formula  symmetry  system  method  average transverse strain [%]
hexagonal ZrO  P-62m  -0.8% uniaxial strain along [1-100]  r2SCAN  0.195
trigonal Co₂Al₂Si  P3̄m1  uniaxial [0001] strain of +2%  r2SCAN  -0.401
rhombohedral Ge₅Si₃  R3m  uniaxial [112̄0] strain of -1.2%  HSE06  0.224
trigonal Ti₆O  P3̄1m  uniaxial [0001] strain of +3.6%  r2SCAN  -0.756
trigonal AcF₂I  P3̄m1  uniaxial [11̄00] strain of -0.8%  r2SCAN+D3(BJ)  0.225
trigonal Ir₂Ni  P3̄m1  uniaxial [112̄0] strain of -1%  r2SCAN  0.256
hexagonal Hf₆NiGe₂  P6̄2m  uniaxial [0001] strain of -1%  r2SCAN  0.343
Pd4S  P-421c  +1% uniaxial strain along [110]  r2SCAN  -0.376
rhombohedral TaS₂  R3̄m  uniaxial [11̄00] strain of -1.6%  r2SCAN+D3(BJ)  0.306
rhombohedral MgCd₄Te₅  R3m  uniaxial [11̄00] strain of +0.75%  HSE06  -0.244
rhombohedral GeTe  -  uniaxial [112̄0] strain of +3%  r2SCAN  -0.888
tetragonal CuBS₂  I4̄2d  uniaxial [110] strain of -1%  r2SCAN  0.252
rhombohedral InAl₄P₄Sb  R3m  uniaxial [112̄0] strain of -3%  r2SCAN  0.726
Mg2CdZnO4  R-3m  +3% uniaxial strain along [0001]  PBEsol  -0.725
rhombohedral GaAlN₂  R3̄m  uniaxial [0001] strain of +1.5%  r2SCAN  -0.151
rhombohedral Ga₄Al₃PAs₆  R3m  uniaxial [0001] strain of -1.5%  HSE06  0.289
rhombohedral Mg₃Pb₄S₇  R3̄m  uniaxial [0001] strain of +0.75%  r2SCAN  -0.244
27R-SiC  R3m  +2% uniaxial strain along [0001]  r2SCAN  -0.144
hexagonal Pd₂Si₃  P6₃/mmc  uniaxial [0001] strain of +2.4%  r2SCAN  -0.875
trigonal RbPtO₆Cl  P312  uniaxial [0001] strain of +1%  r2SCAN  -0.059
β-BeO  -  uniaxial [001] strain of +0.5%  r2SCAN  -0.114
rhombohedral Ra₂AsI  R3̄m  uniaxial [112̄0] strain of -1%  r2SCAN  0.291
chalcopyrite MgSiP2  I-42d  -1.5% uniaxial strain along [001]  r2SCAN  0.546
rhombohedral PbB₂SnO₆  R3̄  uniaxial [0001] strain of +2%  r2SCAN  -0.500